DFT results

Q: What does GGA-PBEsol give for AuCdSb (P6$_{3}$mc, hexagonal)?
A: The ρ is 10.33 g/cm3, the mean NN distance is 2.821 angstrom, the unit-cell parameter a is 4.472 angstrom, the c-axis length is 8.001 angstrom and the ⟨d⟩ from the Cd site to its 3 NNs is 2.817 angstrom.

Q: What does HSE give for AsCdGeP (I2$_{1}$2$_{1}$2$_{1}$, orthorhombic)?
A: The calculated smallest valence-to-conduction band gap at the same k-point is 1.071 eV.

Task: estimate the HSE result for HfSiW (P$\bar{6}$2m, hexagonal).
Answer: density of states N(E) averaged over approximately E$_{F}$ ± 0.2 eV 0.644 states/eV per atom

Task: estimate the GGA-PBEsol result for In$_{2}$Os (Fddd, orthorhombic).
Answer: Voigt–Reuss–Hill shear modulus 53.65 GPa, VRH Young's modulus 143.9 GPa, polycrystalline Poisson's ratio ν (Hill average) 0.341, polycrystalline longitudinal sound velocity 4.157 km/s, aggregate shear-wave velocity V$_{S}$ 2.042 km/s and Θ$_{D}$ (elastic) 260.2 K

Task: estimate the r²SCANh result for Al$_{4}$O$_{12}$ScY$_{3}$ (Pm, monoclinic).
Answer: calculated bandgap 6.25 eV

Q: What does vdW-DF2 give for BaLaAgSe3 (P21/m) (remark: doubtful: it includes the strain energy of another functional's geometry)?
A: The ΔE$_{f}$ is -1.64 eV per atom.

Task: estimate the HSE result for Al$_{3}$CoCu$_{2}$LiScTa (Pm, monoclinic) (+1.6% biaxial strain in the (001) plane, other dimensions held).
Answer: calculated bandgap 0.00 eV

Q: What does PET-OMat-S (machine-learned potential) give for C$_{2}$Ge$_{3}$Pb (P3m1, trigonal)?
A: The ΔE$_{f}$ is 0.79 eV per atom.

Task: estimate the optB88-vdW result for SeTe$_{3}$Ti (Ama2, orthorhombic).
Answer: density of states N(E) averaged over approximately E$_{F}$ ± 0.2 eV 0.347 states/eV per atom

Q: What does HSE give for AsCoZr (P4/nmm, tetragonal) (on the lattice of ZrIrAs)?
A: The calculated bandgap is 0.00 eV.

Q: What does r²SCAN give for CuFeTa$_{2}$ (P4/mmm, tetragonal) (on the lattice of Hf2FeCu) (remark: doubtful)?
A: The average Fermi velocity is 2.333 10⁵ m/s.

Q: What does GGA-PBEsol give for Ag$_{3}$Co$_{4}$Ir (P3m1, trigonal)?
A: The density of states N(E) averaged over approximately E$_{F}$ ± 0.2 eV is 0.792 states/eV per atom, the spin polarisation of the electronic states near the Fermi level is -32.19 % and the maximum local spin moment is 1.705 μB.

Task: estimate the GGA-PBEsol result for Cd2HgZnSe4 (Pm).
Answer: ΔE relative to the Amm2 configuration -1.658 meV per atom

Q: What does rMS-RPBEl give for Nb$_{2}$S$_{2}$Se$_{4}$Ti (P3m1, trigonal) (remark: doubtful: it includes the strain energy of another functional's geometry)?
A: The ΔE$_{f}$ is -0.88 eV per atom.

Q: What does LDA give for Ba$_{4}$Co (Pm$\bar{3}$m, cubic) (remark: doubtful: it includes the strain energy of another functional's geometry)?
A: The ΔE$_{f}$ is 0.28 eV per atom.

Q: What does r²SCAN+D3(BJ) give for AgMgPd$_{2}$ (Fm$\bar{3}$m, cubic)?
A: The ΔE$_{f}$ is -0.45 eV per atom.

Q: What does r²SCAN give for anti-K2NiF4-type As$_{2}$Ca$_{4}$O (+1.5% biaxial strain in the (100) plane, other dimensions held)?
A: The calculated bandgap is 1.60 eV.

Q: What does GFN1-xTB (tight binding) give for C$_{3}$PV$_{6}$ (R3, rhombohedral)?
A: The mean atomic volume is 10.8 Å³/atom.

Q: What does HSE06+D3(BJ) give for ordered PtS$_{1.5}$Te$_{0.5}$ (P3m1, trigonal) (remark: doubtful: it relaxed to a cell whose proportions differ from the given one's by over 8%)?
A: The calculated bandgap is 0.00 eV.

Q: What does r²SCAN give for Pt$_{5}$Yb (P6/mmm, hexagonal) (+1.6% uniaxial strain along [0001]) (remark: doubtful: two programs disagree under PBEsol)?
A: The density of states N(E) averaged over approximately E$_{F}$ ± 0.2 eV is 0.579 states/eV per atom and the strain energy E$_{s}$ is 4.393 meV per atom.

Q: What does r²SCAN give for BiP$_{3}$Rh$_{4}$S$_{4}$ (R3, rhombohedral)?
A: The mean atomic volume is 16.4 Å³/atom.

Task: estimate the HSE result for Au$_{2}$Sb$_{2}$Sn (R$\bar{3}$m, rhombohedral) (+3% biaxial strain in the (0001) plane).
Answer: density of states N(E) averaged over approximately E$_{F}$ ± 0.2 eV 0.387 states/eV per atom, strain energy E$_{s}$ 5.868 meV per atom and mean in-plane stress (negative in compression) 1.025 GPa

Task: estimate the r²SCAN result for InCrFBrCl (Pmm2) (spins ferromagnetic).
Answer: magnetic moment per atom 0.80 Bohr magnetons per atom

Q: What does r²SCAN give for MnNiO$_{8}$S$_{2}$ (P$\bar{3}$m1, trigonal) (remark: doubtful)?
A: The hole eff. mass (directional harmonic avg.) is 3.346 m_e.

Task: estimate the HSE result for ZrNi2Cd3 (P6/mmm) (remark: doubtful: it includes the strain energy of another functional's geometry).
Answer: ΔE$_{f}$ 0.11 eV per atom

Q: What does r²SCAN give for Ba3Ti2O7 (Imm2) (-2% biaxial strain in the (010) plane)?
A: The effective mass of electrons is 0.66 m_e.

Q: What does r²SCAN+rVV10 give for Ge$_{2}$PdPtS$_{6}$ (Cm, monoclinic) (on the lattice of PdPtSi2S6)?
A: The mean NN distance is 2.247 angstrom and the ⟨d⟩ from the Ge site to its 4 NNs is 2.228 angstrom.

Q: What does PBEsol+SOC give for CoFe$_{4}$In$_{2}$ (R$\bar{3}$m, rhombohedral)?
A: The magnetic moment per atom is 1.44 Bohr magnetons per atom.

Q: What does WC give for orthorhombic Br$_{3}$CsPb (remark: doubtful: it includes the strain energy of another functional's geometry)?
A: The ΔE$_{f}$ is -1.41 eV per atom.

Task: estimate the RPA@r²SCAN result for MgAg2Cd (P4/mmm).
Answer: ΔE$_{f}$ -0.15 eV per atom

Task: estimate the rVV10 result for C$_{8}$O$_{4}$Se$_{2}$ (Pnnm, orthorhombic).
Answer: calculated bandgap 1.13 eV

Q: What does r²SCAN give for Al$_{5}$TaTi$_{4}$ (P4/mmm, tetragonal) (-1.6% biaxial strain in the (001) plane)?
A: The density of states N(E) averaged over approximately E$_{F}$ ± 0.2 eV is 0.690 states/eV per atom, the strain energy E$_{s}$ is 5.938 meV per atom and the mean in-plane stress (negative in compression) is -3.663 GPa.